{"compound": "GaAuBr₄", "space_group": "C2/m, monoclinic", "method": "DFT-LDA", "harmonic mean of the directional hole effective masses [m₀]": 2.754}